Calculated properties

rev-vdW-DF2 gives Zr2TeSe3 (Pmn21, #31) a formation energy of -1.24 eV per atom.
PET-OMat-S (machine-learned potential) predicts that Mg3PtGa3Ge2 (P-62m, #189) has a formation energy of -0.35 eV per atom.